DFT results

C10H10ClNO4 in P21/m, #11 by r²SCAN+rVV10 => energy separation between the two highest valence bands 0.00 eV
Rb3Y2(BO3)3 in Pna21, #33 by DFT-r2SCAN => energy separation between the two highest valence bands 0.00 eV